With GGA-PBEsol, we obtain for MnReIr8 [P4/m] a ΔE_mix vs. I4/m MnIr4 and I4/m ReIr4 of 1.286 meV/atom, a Poisson's ratio from the Hill-averaged bulk and shear moduli of 0.238, an isotropic aggregate V_P of 5.479 km/s, a transverse acoustic velocity v_T in polycrystalline form of 3.214 km/s and a Debye temperature from elastic constants of 441.7 K.